DFT results

| compound | symmetry | system | theory | remark | quadrupole coupling eQVzz/h of ⁹¹Zr [MHz] | field-gradient asymmetry η | net spin on the atom (in its Voronoi cell) [electrons] |
|---|---|---|---|---|---|---|---|
| monoclinic O₂Zr | P2₁/c, No. 14 | oxygen–zirconium divacancy (VO–VZr), charge -1, spin 1/2, on the O site with 3 Zr at a mean 2.09 Å, about C1 symmetry, nucleus: Zr with 7 O at 2.04 to 2.28 Å, 4.55 Å from the atom with the most spin | HSE06 hybrid DFT | this charge is never the stable one | -23.6 | 0.05 | 0.000 |